{"formula": "PbCd7Te8", "sg": "F-43m", "xc": "r2SCAN+rVV10", "net magnetization [μB per atom]": 0.0}
{"formula": "Hf5CuAl3", "sg": "P6_3/mcm", "xc": "r²SCAN", "net magnetization [μB per atom]": 0.0}
{"formula": "Al2Si3C4O", "sg": "Cmc21", "xc": "r2SCAN+rVV10", "net magnetization [μB per atom]": 0.0}
{"formula": "Mn2Fe3Be", "sg": "P6_3/mmc", "xc": "r²SCAN", "remark": "the magnetic order is undecided", "net magnetization [μB per atom]": 0.0}
{"formula": "Zr2Te", "sg": "P6_3/mmc", "xc": "r²SCAN", "net magnetization [μB per atom]": 0.0}
{"formula": "ordered NiGe0.25Si0.75", "sg": "P2_1/m", "xc": "r²SCAN", "net magnetization [μB per atom]": 0.0}
{"formula": "NaLa2CuGa2Ta2O12", "sg": "P4_2/n", "xc": "r²SCAN", "net magnetization [μB per atom]": 0.0}
{"formula": "Sc6ON2", "sg": "P-3m1", "xc": "r²SCAN", "net magnetization [μB per atom]": 0.0}
{"formula": "Be2SiC2", "sg": "P42/nmc", "xc": "r2SCAN+rVV10", "net magnetization [μB per atom]": 0.0}
{"formula": "niobium phosphide", "sg": "I4_1md", "xc": "r²SCAN", "net magnetization [μB per atom]": 0.0}
{"formula": "hafnium oxysulfide", "sg": "P2_13", "xc": "r2SCAN+rVV10", "net magnetization [μB per atom]": 0.0}
{"formula": "Ta4C2N", "sg": "P6_3/mmc", "xc": "r2SCAN+rVV10", "net magnetization [μB per atom]": 0.0}
{"formula": "TaVCr", "sg": "Cmcm", "xc": "PBEsol", "net magnetization [μB per atom]": 0.0}
{"formula": "Ni3InSn", "sg": "R-3m", "xc": "r²SCAN", "net magnetization [μB per atom]": 0.0}
{"formula": "Ti5C2N", "sg": "R-3m", "xc": "r²SCAN", "remark": "the magnetic order is undecided", "net magnetization [μB per atom]": 0.0}
{"formula": "Fe5Co4Al", "sg": "P4/nmm", "xc": "r²SCAN", "net magnetization [μB per atom]": 2.0}
{"formula": "Pa2HfSiN2", "sg": "I-4m2", "xc": "r²SCAN", "net magnetization [μB per atom]": 0.0}
{"formula": "Ni3CuBe2Zn", "sg": "I4mm", "xc": "r²SCAN", "net magnetization [μB per atom]": 0.0}
{"formula": "weberite calcium pyroantimonate", "xc": "r²SCAN", "net magnetization [μB per atom]": 0.0}
{"formula": "Ni4Be2Zn", "sg": "I4mm", "xc": "r²SCAN", "net magnetization [μB per atom]": 0.0}
{"formula": "thallium monoselenide", "sg": "Fm-3m", "xc": "r2SCAN+rVV10", "net magnetization [μB per atom]": 0.0}
{"formula": "V2Be3Si", "sg": "P6_3/mmc", "xc": "r²SCAN", "net magnetization [μB per atom]": 0.0}
{"formula": "TaNb6W3", "sg": "P2_1/m", "xc": "r²SCAN", "net magnetization [μB per atom]": 0.0}
{"formula": "ordered Ir2ZnGa0.5Al0.5", "sg": "P4/mmm", "xc": "PBEsol", "net magnetization [μB per atom]": 0.0}